Crystal; Symmetry; Functional; Remark; Heat of formation [eV atom⁻¹]; experiment
SrH2; Fm-3m; DFT-PBE; -; -0.5; SrH2 (Pnma): formation enthalpy = -180.3 kJ/mol, or -0.6229 eV/atom (298 K)
ZrHf5C6; C2/m, #12; LAK; doubtful: it includes the strain energy of another functional's geometry; -1.1; -
InSb2AlN4; P-4m2, #115; DFT (LDA); -; 0.1; -
LiLa4NiO8; Cmmm, #65; PBE+U; -; -3.2; -